DFT results

Within DFT (PBE), antiperovskite Cr₃GaN (-2.4% equibiaxial strain in (001)) is found to have a cell volume per atom of 10.8 Å³ per atom.
Within DFT (r2SCAN), Cs₂BrI (No. 123) is found to have a calculated energy band gap of 4.57 eV.
Within DFT (PBEsol), TiHf₂TaO₈ (No. 3) is found to have a magnetic moment per atom of 0.07 Bohr magnetons per atom.
RuSn₂ (No. 140) (under 15 GPa pressure) was studied in DFT (PBEsol), where its average DOS within approximately ±0.2 eV of the Fermi level equals 0.578 states/eV per atom.
AlMoN₂ (No. 164) was studied in DFT (PBEsol), where its lowest Γ-point phonon frequency excluding acoustic modes (imaginary reported as negative) equals 237.8 cm^-1.
SnTeSeO₈ (No. 156) (fixed SnMoTeO₈ cell) was studied in HSE06@PBE, where its calculated minimum direct band gap equals 2.294 eV.
rock salt magnesium oxide (-1.5% equibiaxial strain in (111)) was studied in DFT (LDA), where its elastic strain energy equals 5.571 meV per atom and its direction-averaged in-plane stress σ_ip (positive for tension) equals -6.689 GPa.
Within PET-OMAD-S (machine-learned potential), InGaSb₂ (No. 156) is found to have an elastic stiffness c44 of 18.65 GPa.
Within DFT (PBEsol), TaVN₂ (No. 174) is found to have a cell volume per atom of 10.3 Å³ per atom.
Mg₄V₆WO₁₆ (No. 217) was studied in PBE+U, where its cell volume per atom equals 15.4 Å³ per atom.
Within WC, Na₂MnCoAs₂ (No. 115) (-1.6% equibiaxial strain in (110)) (remark: doubtful) is found to have an average DOS within approximately ±0.2 eV of the Fermi level of 0.629 states/eV per atom, a spin polarization near E_F of 6.05 % and a largest atomic spin magnetic moment of 2.588 μ_B.
Within SevenNet-l3i5 (machine-learned potential), TlPbBr₃ (No. 221) is found to have a lowest Γ-point phonon frequency excluding acoustic modes (imaginary reported as negative) of -39.87 cm^-1.